Q: What does r2SCAN give for oxygen interstitial close to the amorphous HfO2/amorphous In2O3 interface (1.1 Å into the amorphous In2O3 from interface 2, bonded to 2 In + 1 O at charge +2, bonded to 1 Hf + 3 In at charge -2) (remark: one site in one model; a metastable level in HSE06; the glass itself may hold the carrier; includes a wider rearrangement of the stack; the defect moves or rebonds away from this site; not converged with the cell's size; the same calculation in HSE06 missed its lab check)?
A: The Fermi level above the amorphous In2O3 VBM at which charge states -1 and -2 have equal formation energy is 0.67 eV.